Calculated properties

Sr2Cu [Pnnm] by HSE06 hybrid DFT → mean atomic volume 41.8 A^3/atom
Ti4W5 [P-3m1] by DFT (PBEsol) → mean atomic volume 15.6 A^3/atom
MgSnO2 [I4mm], +0.5% biaxial strain in the (100) plane by PET-OMat-S+D3(BJ) (machine-learned potential) → mean atomic volume 17.1 A^3/atom
AlGaP2 [P-4m2], 1 + 1 superlattice by r2SCAN meta-GGA → mean atomic volume 20.4 A^3/atom
Mg2HgZnS4 [P3m1] by PBEsol+D3(BJ) → mean atomic volume 21.7 A^3/atom
BiScS3 [P21/m] by r2SCAN meta-GGA (remark: doubtful: two programs disagree under PBEsol) → mean atomic volume 25.8 A^3/atom
InGaPSb [Pmm2] by SG4 → mean atomic volume 26.6 A^3/atom
MgY3C [Pm-3m] by r2SCAN meta-GGA → mean atomic volume 24.9 A^3/atom